Computed values

Cmcm Pd3Te2(010) on F-43m AlP(110) / r²SCAN+rVV10 (remark: this method failed a lab check: work of separation) / work of separation: 1.17 J/m²
La(001) on a rock salt-structured TaC(001) substrate / r²SCAN+rVV10 / work of separation: 2.28 J/m² / work of adhesion (at most twice the metal's surface energy): 1.68 J/m² / contact angle: 0 degrees / spacing: 2.53 Å